{"formula": "FeIr₂Rh", "sg": "I4̄m2, #119", "xc": "HSE06 hybrid DFT", "remark": "doubtful: it includes the strain energy of another functional's geometry", "E_form [eV per atom]": -0.19}
{"formula": "BaSr₄Y₄", "sg": "I4/mmm, #139", "xc": "WC", "DOS within ~0.2 eV of E_F [states/eV per atom]": 1.733}
{"formula": "Pt2Al3", "sg": "P-3m1", "case": "+2.4% uniaxial strain along [0001]", "xc": "DFT-LDA", "cell volume per atom [Å³ per atom]": 15.8}
{"formula": "Pt4Cu3Al", "sg": "I4/mmm", "case": "-2% biaxial strain in the (001) plane", "xc": "EAM (force field)", "remark": "doubtful: it relaxed to a cell whose proportions differ from the given one's by over 8%", "cell volume per atom [Å³ per atom]": 13.3}
{"formula": "L11 PtCu", "sg": "R3̄m, #166", "case": "under uniaxial strain of -0.5% in the [112̄0] direction", "xc": "DFT (PBEsol)", "DOS within ~0.2 eV of E_F [states/eV per atom]": 0.426, "average band velocity magnitude at E_F [10⁵ m/s]": 7.428, "E(ε) − E(0) [meV per atom]": 0.291, "longitudinal stress in uniaxial tension (+) or compression (−) [GPa]": -1.401}
{"formula": "Na₂SiSe₃", "sg": "Cmc2₁, #36", "xc": "HSE06 hybrid DFT", "cell volume per atom [Å³ per atom]": 27.9}
{"formula": "Li₅NI₂", "sg": "Immm, #71", "xc": "PBEsol+D3(BJ)", "E_form [eV per atom]": -1.12}
{"formula": "ordered Zr₀.₅Ti₀.₅Co", "sg": "P4/mmm, #123", "case": "P4/mmm ordering, 67% unlike pairs", "xc": "r2SCAN meta-GGA", "E_form [eV per atom]": -0.35}